Calculated properties

[r²SCAN on r²SCAN+rVV10 geometries] t-ZrO₂ (101) slab in vacuum (P42/nmc, 6 cation layers), indices based on a 3.6 × 3.6 × 5.2 Å unit cell, no adsorbates, 2 Al_Zr + 1 V_O per 45 Å² cell, dopants at the slab center (remark: not checked against measurements; the doped film is only metastable): reaction energy for Al doping from corundum with monoclinic ZrO₂ as the by-product = 1.221 eV per Al, magnitude of the change in the vacuum-level step ΔE_vac due to doping = 0.08 eV